First-principles data

| Formula | Space group | System | Theory | Remark | Result |
|---|---|---|---|---|---|
| ZrTaCoSi2 | I-4m2 | ε_biax = -3% in the (001) plane | DFT (PBE) | - | D(E) averaged from about 0.2 eV below to about 0.2 eV above E_F 0.741 states/eV per atom; spin polarization P close to the Fermi level 8.02 %; maximum site-projected spin moment 1.099 μ_B; strain energy E_s 24.65 meV/atom; direction-averaged in-plane stress σ_ip (positive for tension) -8.336 GPa |
| InAlNSb | Cm | - | DFT (PBEsol) | doubtful | D(E) averaged from about 0.2 eV below to about 0.2 eV above E_F 0.230 states/eV per atom |
| IrMoO5 | Amm2 | ε_biax = -2.4% in the (001) plane | rSCAN | - | D(E) averaged from about 0.2 eV below to about 0.2 eV above E_F 0.233 states/eV per atom |
| Fe2CoNi2 | I4mm | - | AM05 | - | D(E) averaged from about 0.2 eV below to about 0.2 eV above E_F 0.967 states/eV per atom; spin polarization P close to the Fermi level -51.69 %; maximum site-projected spin moment 2.425 μ_B |
| CdSnO2 | P4/nmm | at 4.5 GPa | DFT (PBEsol) | - | D(E) averaged from about 0.2 eV below to about 0.2 eV above E_F 0.191 states/eV per atom |
| PdPtNi2 | P4mm | - | WC | - | D(E) averaged from about 0.2 eV below to about 0.2 eV above E_F 1.456 states/eV per atom; mean Fermi speed 2.637 10⁵ m/s; spin polarization P close to the Fermi level -61.76 %; maximum site-projected spin moment 0.840 μ_B |
| ordered Zr0.5Ti0.5Si | P21/m | ε_biax = +1% in the (100) plane | DFT (PBE) | - | D(E) averaged from about 0.2 eV below to about 0.2 eV above E_F 0.302 states/eV per atom; strain energy E_s 3.018 meV/atom; direction-averaged in-plane stress σ_ip (positive for tension) 2.876 GPa |
| 1T-vanadium disulfide | P-3m1 | with the lattice vectors of VSe2 | LDA (VWN) | - | D(E) averaged from about 0.2 eV below to about 0.2 eV above E_F 0.841 states/eV per atom; mean Fermi speed 2.498 10⁵ m/s; spin polarization P close to the Fermi level 3.13 %; maximum site-projected spin moment 0.241 μ_B |
| Ca2MgPbGe2 | P-4m2 | +2.4% biaxial strain in the (110) plane | DFT (PBE) | doubtful | D(E) averaged from about 0.2 eV below to about 0.2 eV above E_F 0.187 states/eV per atom |
| W2MoC3 | P-6m2 | -1% [11-20] uniaxial strain | DFT (PBE) | - | D(E) averaged from about 0.2 eV below to about 0.2 eV above E_F 0.172 states/eV per atom; strain energy E_s 2.151 meV/atom; stress along the uniaxial loading direction (positive for tension) -6.217 GPa |
| FeRu | P4/mmm | +1% strain along [100], no Poisson relaxation | PBE+D2 | doubtful | D(E) averaged from about 0.2 eV below to about 0.2 eV above E_F 1.350 states/eV per atom; mean Fermi speed 4.433 10⁵ m/s; strain energy E_s 2.133 meV/atom; stress along the uniaxial loading direction (positive for tension) 5.754 GPa |
| Pt2Pd2GeSi3 | Pm | - | revPBE | - | D(E) averaged from about 0.2 eV below to about 0.2 eV above E_F 0.240 states/eV per atom |
| TaN | P63mc | - | DFT-LDA | - | D(E) averaged from about 0.2 eV below to about 0.2 eV above E_F 0.230 states/eV per atom; mean Fermi speed 3.296 10⁵ m/s |
| NbMoN2 | P4/mmm | - | PW91 | - | D(E) averaged from about 0.2 eV below to about 0.2 eV above E_F 0.627 states/eV per atom; mean Fermi speed 5.298 10⁵ m/s |
| PbVS3 | Pm-3m | - | DFT (PBE) | - | D(E) averaged from about 0.2 eV below to about 0.2 eV above E_F 0.683 states/eV per atom |
| hexagonal close-packed silver | - | ε_biax = -3% in the (0001) plane | SCC-DFTB (tight binding) | - | D(E) averaged from about 0.2 eV below to about 0.2 eV above E_F 0.335 states/eV per atom; mean Fermi speed 11.84 10⁵ m/s; strain energy E_s 13.30 meV/atom; direction-averaged in-plane stress σ_ip (positive for tension) -3.945 GPa |